r2SCAN+D3(BJ) gives trirutile O6Ta2Zn (-3% [001] uniaxial strain) a mean clamped-ion dielectric constant of 5.077, a n_∞ (orientational average) of 2.253 and a double refraction (n_e − n_o) of 0.062. DFT-r2SCAN predicts that BTaO4 in F-43m has a mean clamped-ion dielectric constant of 2.537, a n_∞ (orientational average) of 1.593 and a double refraction (n_e − n_o) of 0.000. DFT-PBEsol predicts that Ag2S3SeSiZn in P1 has a mean clamped-ion dielectric constant of 7.339 and a n_∞ (orientational average) of 2.709. AK13 gives Ca3S2SrTe2 in Cmmm ((001) biaxial strain, ε = +0.75%) a mean clamped-ion dielectric constant of 4.595 and a n_∞ (orientational average) of 2.143. r2SCAN+D4 predicts that AgK3O2Rb2Te in Pmm2 has a mean clamped-ion dielectric constant of 3.214 and a n_∞ (orientational average) of 1.793. As measured, GeMgO3 (phase not stated) has a refractive index of 1.759 (at 589 nm, greatest principal value). DFT-r2SCAN predicts that ilmenite-type GeMgO3 in R-3 has a mean clamped-ion dielectric constant of 3.379, a n_∞ (orientational average) of 1.838 and a double refraction (n_e − n_o) of -0.081. DFT-PBEsol predicts that lithiowodginite (LiO8Ta3) has a mean clamped-ion dielectric constant of 5.165 and a n_∞ (orientational average) of 2.273. DFT-r2SCAN predicts that Cs2PbSe2O8 in R-3m (on the lattice of Rb2PbSe2O8) has a mean clamped-ion dielectric constant of 3.322, a n_∞ (orientational average) of 1.823 and a double refraction (n_e − n_o) of -0.057. DFT-r2SCAN gives InS4TeTl in I-4 a mean clamped-ion dielectric constant of 7.957 and a n_∞ (orientational average) of 2.821. DFT-PBEsol predicts that Cu4S7SeSi2Zn2 in Pm (remark: doubtful) has a mean clamped-ion dielectric constant of 7.890 and a n_∞ (orientational average) of 2.809. DFT-PBEsol predicts that LaY2CuO6 in Pm (remark: doubtful) has a mean clamped-ion dielectric constant of 6.112 and a n_∞ (orientational average) of 2.472. DFT-r2SCAN predicts that Bi2CsKO4 in C2 has a mean clamped-ion dielectric constant of 3.672 and a n_∞ (orientational average) of 1.916. DFT-PBEsol gives Au3Se4Ta in P-43m (remark: doubtful) a mean clamped-ion dielectric constant of 8.703 and a n_∞ (orientational average) of 2.950. DFT-r2SCAN gives Br4Cs2Mg in I4/mmm a mean clamped-ion dielectric constant of 2.813, a n_∞ (orientational average) of 1.677 and a double refraction (n_e − n_o) of -0.021. DFT-PBEsol predicts that CaSSn2SrTe3 in Pm (remark: doubtful: the cells may differ in a second way, such as a distortion that only some of them made, so their differences needn't come from the stated change) has a mean clamped-ion dielectric constant of 10.90. DFT-r2SCAN gives CaF6Ti in Fm-3m (+2% [110] uniaxial strain) a mean clamped-ion dielectric constant of 2.048 and a n_∞ (orientational average) of 1.431.